crystal, symmetry, theory, remark, formation energy from the elements [eV atom⁻¹]
VNi5, Cmmm, PBEsol, -, -0.2
Pb2HgSTe2, P-3m1, HSE06, doubtful: it includes the strain energy of another functional's geometry, -0.3
YAgSi, P6_3mc, PBEsol, -, -0.6
BaB2HfO6, R-3c, SevenNet-l3i5 (machine-learned potential), -, -3.0
CaCu2Si, R-3m, optB86b-vdW, -, -0.3
Rb3AlH6, Fm-3m, PBEsol, -, -0.2
Ta10CoIr, C2/m, rev-vdW-DF2, doubtful: it includes the strain energy of another functional's geometry, -0.1
Li2CsCl3, Immm, r2SCAN+SOC, -, -2.1
Pb3SnSe4, Cmmm, PBEsol, -, -0.5
MgPdGa, I4mm, SCAN+rVV10, -, -0.6
K2PbHgCl6, R3, PET-MAD-S 1.6 (machine-learned potential), -, -1.6
Ta2Ti2Ru, I4/mmm, r2SCAN, -, -0.2